Crystal; System; Functional; Remark; Result
ZnSnO3 in the amorphous state; reaction Sn-O + NH3 → Sn-NH2 + H-O of one molecule with one Sn-O bond, at one 2.04 Å bond picked as typical, with the attacked Sn bonded to 6 O, and the leaving O to 2 Sn and 1 Zn at angles of 127° and 128° to the bond; r²SCAN on r²SCAN+rVV10 geometries; "barely checked against measurements; a learned potential made the glass; other bonds change too; probably about 0.2 eV too low, to judge by coupled cluster on molecules; the search is unsure in glasses with a metal; includes the molecule's move from another atom, where it may react more easily; a higher saddle may lie on the way"; reaction barrier measured from the molecule's most stable state beside the bond 1.18 eV
AlF3 (amorphous); ligand transfer F* + B(CH3)3 → CH3* + BF(CH3)2, which hands CH3 to a top Al atom (originally bonded to 5 F), 1.39 nm² cell; ωB97M-V//r²SCAN+rVV10; "r2SCAN+rVV10 missed its lab check on barriers; a higher saddle may lie on the way; one site of one small amorphous model"; "activation barrier relative to the adsorbed state 1.00 eV; ΔETS (relative to the separated reactants) 0.38 eV; reverse barrier from the adsorbed products 0.51 eV; Ea,overall (largest rise from any state to a later one, incl. desorption) 1.00 eV"
(101) surface of α-cristobalite SiO2 with 4.9 Q³ silanols per nm²; "reaction Ge-O-H* + Sn(NMe2)4 → Ge-O-Sn(NMe2)3* + HNMe2 (next cycle's ligand exchange; following O-H* + GeCl4 → O-GeCl3* + HCl and then O-GeCl3* + H2O → O-GeCl2(OH)* + HCl and then O-GeCl2(OH)* + H2O → O-GeCl(OH)2* + HCl and then O-GeCl(OH)2* + H2O → O-Ge(OH)3* + HCl; the grafted Ge is bonded to one O of the surface), 1.63 nm² cell"; rev-vdW-DF2//r²SCAN+rVV10; "r2SCAN+rVV10 missed its lab check on barriers; a lower path may exist"; "energy barrier relative to the adsorbed reactants 0.44 eV; ΔETS (vs. separated reactants) -1.15 eV; reverse barrier from the adsorbed products 0.72 eV; overall ΔE‡ including the desorption step (greatest rise from any state to any that follows it) 0.78 eV"
H-terminated Si(110) (one H per surface Si atom); etch step (*Si)(*SiH)2Si• + SF4(g) → (*Si)(*SiH)2SiF + SF3(g) (the dangling bond taking F from SF4), 1.25 nm² cell; HSE06-D3(BJ)//r²SCAN+rVV10; "this method missed its lab check on barriers; semilocal DFT tends to lower or remove radicals' barriers"; "activation barrier relative to the adsorbed reactants 0.48 eV; ΔETS vs. isolated reactants 0.16 eV; effective activation energy Ea,eff (largest rise from any state to any subsequent state, desorption included) 0.48 eV"
InGaZnO4 (amorphous, OH coverage 6.9 nm⁻²); reaction O-H* + Sn(OMe)4 → O-Sn(OMe)3* + MeOH (first ligand exchange), 1.16 nm² cell; HSE06-D3(BJ)//r²SCAN+rVV10; "r2SCAN+rVV10 missed its lab check on barriers; one patch of a glass that a learned potential made"; "energy barrier relative to the adsorbed reactants 0.56 eV; ΔETS (vs. separated reactants) -2.32 eV; reverse barrier from the adsorbed products 0.31 eV; overall ΔE‡ including the desorption step (greatest rise from any state to any that follows it) 1.07 eV"
otherwise H-covered AlN(0001); "reaction B(C2H5)3(g) + NH2* → NH(B(C2H5)2)* + C2H6(g) (exchange with a surface group; the two bonds swap partners) at a surface Al atom, H on three top atoms in four, a neighbouring Al bears H, 1.00 nm² cell"; rev-vdW-DF2//r²SCAN+rVV10; "not checked against measurements; the surface rearranged as it relaxed"; "energy barrier relative to the adsorbed reactants 1.43 eV; ΔETS (vs. separated reactants) 0.64 eV; reverse barrier from the adsorbed products 2.16 eV; overall ΔE‡ including the desorption step (greatest rise from any state to any that follows it) 1.43 eV"
unpassivated Ir(111) surface; "reaction Et* → CH2=CH2* + H* (ligand's decomposition on a metal; following C2H6 → Et* + H), 1.02 nm² cell"; rev-vdW-DF2//r²SCAN+rVV10; -; "E_act 0.50 eV; reverse barrier from an intermediate 0.57 eV"
hydrogen-passivated Ge(100)-2×1 surface with one hydrogen atom on each dimer atom; etch step (*Ge)2(*GeH)Ge• + HCl(g) → (*Ge)2(*GeH)GeCl + H(g) (the dangling bond taking Cl from HCl), 1.28 nm² cell; RPBE//r²SCAN+rVV10; "r2SCAN+rVV10 missed its lab check on barriers; semilocal DFT tends to lower or remove radicals' barriers"; "activation barrier relative to the adsorbed reactants 1.06 eV; ΔETS vs. isolated reactants 1.17 eV; reverse barrier from the adsorbed products 0.04 eV; effective activation energy Ea,eff (largest rise from any state to any subsequent state, desorption included) 1.17 eV"
Al2O3(1-102) (α phase, clean surface); etch step CH3F(g) → CH3 (on 1 O) + F (on 1 Al) (CH3F breaking its C-F bond), 1.22 nm² cell; r²SCAN+rVV10; not checked against measurements; "activation barrier relative to the adsorbed reactants 1.67 eV; ΔETS vs. isolated reactants 0.74 eV; Ea,rev 2.43 eV"
otherwise H-covered diamond(001)-2×1; "reaction PH2* → PH* + H* (decomposition of an adsorbed fragment; the group's H moves to a surface C atom that is bonded to its site) at the two atoms of one dimer (C-PH2 and bare C), 1.01 nm² cell"; ωB97M-V//r²SCAN+rVV10; r2SCAN+rVV10 missed its lab check on barriers; "E_act 0.81 eV; Ea,rev 1.90 eV"
β-Si3N4(0001) surface terminated with 6.0 F and 6.0 NH per nm²; ligand transfer F* + SiCl(CH3)3 → Cl* + SiF(CH3)3, which hands Cl to a top Si atom (originally bonded to 3 N and 1 F), 1.50 nm² cell; rev-vdW-DF2//r²SCAN+rVV10; r2SCAN+rVV10 missed its lab check on barriers; "activation barrier relative to the adsorbed state 2.37 eV; ΔETS (relative to the separated reactants) 1.98 eV; reverse barrier from the adsorbed products 2.24 eV; Ea,overall (largest rise from any state to a later one, incl. desorption) 2.37 eV"
unpassivated W(110) surface; "reaction Cl* + AlMe2* → AlMe2Cl (ligand's removal by a reducing agent's fragment; following AlMe2Cl → AlMe2* + Cl*; the grafted Al is bonded to four W of the surface), 1.13 nm² cell"; rev-vdW-DF2//r²SCAN+rVV10; "not checked against measurements; the starting surface has a lower form"; "E_act 0.38 eV; Ea,overall incl. desorption (largest energy increase from any state to a later one) 2.40 eV"
Si0.5Ge0.5(100) surface whose Si–Ge dimers bear OH on the Si end and H on the Ge end, on alternate sides of the row; etch step (*Ge)(*GeH)(*Si)Si(OH) + HF(g) + HF(g) → (*Ge)(*GeH)(*Si)SiF + HF(g) + H2O(g) (HF replacing OH, with a second HF as the proton's relay), at a site where one Si atom starts bonded to O at 1.66, Si at 2.37, Ge at 2.39, Ge at 2.46 Å, 1.22 nm² cell; HSE06-D3(BJ)//r²SCAN+rVV10; "r2SCAN+rVV10 missed its lab check on barriers; one random arrangement of the alloy"; "activation barrier relative to the adsorbed state 0.83 eV; ΔETS (relative to the separated reactants) -0.23 eV; reverse barrier from the adsorbed products 0.90 eV; Ea,overall (largest rise from any state to a later one, incl. desorption) 0.83 eV"
HfF4(-111); ligand transfer F* + Hacac → acac* + HF, which hands acac to a top Hf atom (originally bonded to 6 F), 1.78 nm² cell; rev-vdW-DF2//r²SCAN+rVV10; r2SCAN+rVV10 missed its lab check on barriers; "activation barrier relative to the adsorbed state 0.89 eV; ΔETS (relative to the separated reactants) -0.53 eV; reverse barrier from the adsorbed products 0.55 eV"
hydroxylated bixbyite In2O3(111) surface with a bridging OH density of 3.4 nm⁻²; "reaction O-InMe2* + OH → O-InMe(OH)* + Me (ligand's substitution by a radical; following O-H* + InMe3 → O-InMe2* + CH4; the grafted In is bonded to one O and one OH of the surface), 1.78 nm² cell"; RPBE//r²SCAN+rVV10; "not checked against measurements; a barrierless path may exist; a lower path may exist; the surface has already gained unpaired spins"; activation barrier relative to the adsorbed state 0.08 eV
hydroxylated monoclinic HfO2(-111), with 2.3 terminal OH, 2.3 bridging OH and 2.3 H2O per nm²; reaction O-H* + SiH3(NiPr2) → O-SiH3* + HNiPr2 (first ligand exchange), 1.31 nm² cell; ωB97M-V//r²SCAN+rVV10; "r2SCAN+rVV10 missed its lab check on barriers; a higher saddle may lie on the way"; "activation barrier relative to the adsorbed state 0.44 eV; energy of the transition state above the separated reactants -0.35 eV"
bare Pt(111); "reaction C5H5* → C5H4* + H* (ligand's decomposition on a metal; following CpH → C5H5* + H), 1.07 nm² cell"; rev-vdW-DF2//r²SCAN+rVV10; its electronic state is in doubt; "E_act 1.41 eV; Ea,rev 0.43 eV"
SiC (4H polytype, (11-20) face, H-covered); "reaction CH4(g) + H* → CH3* + H2(g) (exchange with a surface group; the two bonds swap partners) at a surface Si atom, 1.07 nm² cell"; HSE06-D3(BJ)//r²SCAN+rVV10 with a ωB97M-V cluster correction; not checked against measurements; "energy barrier relative to the adsorbed reactants 3.66 eV; ΔETS (vs. separated reactants) 3.51 eV; reverse barrier from the adsorbed products 3.29 eV; overall ΔE‡ including the desorption step (greatest rise from any state to any that follows it) 3.66 eV"
pristine NiO(100) surface; etch step CF3I(g) → CF3 (near the surface, with no covalent bond to it) + I (on 2 Ni) (CF3I breaking its C-I bond), 1.38 nm² cell; rev-vdW-DF2//r²SCAN+rVV10; "not checked against measurements; a structure isn't fully relaxed; its electronic state is in doubt; no Hubbard U"; "activation barrier relative to the adsorbed state 0.76 eV; ΔETS (relative to the separated reactants) 0.24 eV; maximum energy climb along the reaction path, from any state to a later one 0.77 eV"
otherwise clean GaN(11-20); "reaction H2O(g) + Cl* → OH* + HCl(g) (exchange with a surface group; the molecule's H atom bonds to the surface group's Cl atom, and the rest of the molecule stays on the surface) at a surface Ga atom, a neighbouring N bears H, 1.14 nm² cell"; HSE06-D3(BJ)//r²SCAN+rVV10; "not checked against measurements; no saddle was found; the barrier may be largely the molecule's release from another site"; energy barrier relative to the adsorbed reactants 2.36 eV
SiN:H (Si-rich, amorphous, H content 13 at.%, model Si52N56H16); reaction Si-H + HBr → Si-Br + H2 of one molecule with one Si-H bond, at one 1.48 Å bond picked as typical, with the attacked Si bonded to 1 H, 2 N and 1 Si, and the leaving H to 1 Si; r²SCAN+rVV10; "barely checked against measurements; the glass is a bond-switching model; other bonds change too; probably about 0.2 eV too low, to judge by coupled cluster on molecules; the highest of 3 saddles; the molecule is no longer intact at the start; a higher saddle may lie on the way"; reaction barrier measured from the molecule's most stable state beside the bond 1.94 eV
a-Si:H with 10 at.% H (H12Si108 model); reaction Si-H + NH3 → Si-NH2 + H2 of one molecule with one Si-H bond, at one 1.5 Å bond picked for a low transition state, with the attacked Si bonded to H at 1.50, Si at 2.32, Si at 2.36 and Si at 2.37 Å, and the leaving H to 1 Si; r²SCAN+rVV10; "barely checked against measurements; a learned potential made the glass; probably about 0.2 eV too low, to judge by coupled cluster on molecules; the highest of 2 saddles"; reaction barrier measured from the molecule's most stable state beside the bond 0.81 eV
pristine RuO2(110) surface; etch step CF4(g) → CF3 (on 1 Ru) + F (on 1 Ru), where the CF3 is held only through its F, with no bond from its C to the surface (CF4 breaking its C-F bond), 1.18 nm² cell; rev-vdW-DF2//r²SCAN+rVV10; "not checked against measurements; its electronic state is in doubt; r2SCAN+rVV10's magnetism here may be an artefact"; "activation barrier relative to the adsorbed state 1.45 eV; ΔETS (relative to the separated reactants) 1.11 eV; maximum energy climb along the reaction path, from any state to a later one 1.47 eV"
anatase TiO2(001) with a terminal hydroxyl coverage of 4.7 OH/nm²; "reaction O-H* + O-TiF3* → (O)2TiF2* + HF (later ligand exchange; following O-H* + TiF4 → O-TiF3* + HF; the grafted Ti is bonded to one O and one OH of the surface), 1.28 nm² cell"; ωB97M-V//r²SCAN+rVV10; r2SCAN+rVV10 missed its lab check on barriers; "E_act 0.73 eV; reverse barrier from the adsorbed products 0.29 eV; Ea,overall incl. desorption (largest energy increase from any state to a later one) 0.78 eV"
otherwise bare GaAs(110); "reaction C(CH3)3* → H* + CH2C(CH3)2(g) (β-hydride elimination; the group's β H atom goes to the Ga atom that bore the alkyl) at two bonded surface atoms (Ga-C(CH3)3 and bare As), 1.35 nm² cell"; r²SCAN+rVV10; "not checked against measurements; a higher saddle may lie on the way; a lower path may exist; the saddle covers only a later part of the step; the surface rearranged as it relaxed"; E_act 1.23 eV
clean InAs(110); "reaction Si2H6(g) → SiH3* + SiH3* (dissociative adsorption; SiH3 goes to the In atom and SiH3 to the As atom) at two bonded surface atoms (bare In and bare As), 1.57 nm² cell"; rev-vdW-DF2//r²SCAN+rVV10; r2SCAN+rVV10 missed its lab check on barriers; "activation barrier relative to the adsorbed state 1.42 eV; energy of the transition state above the separated reactants 0.95 eV; Ea,rev 1.72 eV; overall barrier height, largest energy difference between any state and a later, higher one 1.42 eV"
BPSG dielectric containing three boron and two phosphorus atoms per 14 silicon atoms (represented by Si28B6P4O75); reaction P=O + HCl → P(Cl)-OH of one molecule with one P=O bond, at the bond with the lowest transition state found; PBE0-D3(BJ) on r²SCAN+rVV10 geometries; "barely checked against measurements; the glass is a bond-switching model; probably about 0.2 eV too low, to judge by coupled cluster on molecules; the molecule may have easier ways to react"; reaction barrier measured from the molecule's most stable state beside the bond 1.09 eV
fluorinated ZnO(10-10) in the wurtzite structure, 11.9×10¹⁴ F/cm²; ligand transfer F* + CH3COCl → Cl* + CH3COF, which hands Cl to a top Zn atom (originally bonded to 4 F and 1 O), 1.34 nm² cell; HSE06-D3(BJ)//r²SCAN+rVV10; "r2SCAN+rVV10 missed its lab check on barriers; a higher saddle may lie on the way; other bonds change too; the barrier may be largely the molecule's release from another site; the surface is metastable, as it has a lower form"; activation barrier relative to the adsorbed state 0.58 eV
(100)-oriented nickel with a clean surface; etch step CH3Cl(g) → CH3 (on 2 Ni) + Cl (on 4 Ni) (CH3Cl breaking its C-Cl bond), 0.96 nm² cell; RPBE//r²SCAN+rVV10; not checked against measurements; "activation barrier relative to the adsorbed state 0.39 eV; ΔETS (relative to the separated reactants) 0.57 eV; reverse reaction barrier 1.76 eV; maximum energy climb along the reaction path, from any state to a later one 0.57 eV"